crystalline MnCl2 (R-3m), etch reaction MnCl2(s) + dmpe(g) → MnCl2(dmpe)(g) (dmpe = 1,2-bis(dimethylphosphino)ethane) | RPBE//r²SCAN+rVV10 (remark: only r2SCAN+rVV10 has a lab check's verdict) | energy change of the overall reaction per etched atom: -0.47 eV
gaseous PO(OH), name: hydroxooxophosphorus | binary-encounter-Bethe (BEB) theory on G0W0 levels//ωB97X-D3(BJ) (remark: not checked against measurements) | total electron-impact ionization cross section Q_ion(100 eV): 6.30 Å² | total electron-impact ionization cross section Q_ion(200 eV): 5.28 Å² | total electron-impact ionization cross section Q_ion(500 eV): 3.23 Å² | total electron-impact ionization cross section Q_ion(1000 eV): 1.99 Å²